## tetragonal HfTiSi (P4/nmm)
r2SCAN results
remark: without LO-TO splitting
highest zone-center phonon frequency: 364 cm-1

## tetragonal CaCuGe (P4/nmm)
HSE06 results
remark: without LO-TO splitting
highest zone-center phonon frequency: 213 cm-1